{"compound": "InBiTe", "space_group": "Pnma", "method": "the study of doping limits (r2SCAN+rVV10, against HSE06's band edges)", "E_pin(p-type) − E_VBM [eV]": -0.16, "n-type doping limit below the conduction band minimum [eV]": -0.20}
{"compound": "AgPt2H2", "space_group": "I4/mmm", "method": "r2SCAN", "mass per unit volume [g/cm3]": 15.14, "decomposition energy (negative if stable) [meV atom⁻¹]": 139, "cohesive energy [eV per atom]": 3.67, "density of states at the Fermi level [per eV per atom]": 0.20}
{"compound": "Cd2HgS3", "space_group": "Cc", "method": "r2SCAN", "mass per unit volume [g/cm3]": 5.64, "decomposition energy (negative if stable) [meV atom⁻¹]": 15, "cohesive energy [eV per atom]": 2.52}
{"compound": "Ga24Zn24AsO24N23", "space_group": "Cm", "method": "HSE06", "calculated electronic band gap Eg with SOC included [eV]": 1.20}